DFT results

Ga$_{5}$NPAs$_{3}$ [#8] was studied in r2SCAN+D3(BJ)-ATM, where its energy of formation equals -0.38 eV/atom.
TiAs2O6ClF [P3] was studied in rVV10 (remark: doubtful: it relaxed to a cell whose proportions differ from the given one's by over 8%), where its hole mass (harmonic mean over directions) equals 6.781 m_e, its shear modulus (Hill average) equals 18.73 GPa, its Young's modulus (Hill average) equals 42.97 GPa, its highest zone-centre vibration of the computed cell equals 873.0 cm⁻¹, its energy of mixing from TiAs2O6F2 and TiAs2O6Cl2 in the P-3 structure equals 0.315 meV/atom and its Poisson's ratio (Hill average) equals 0.147.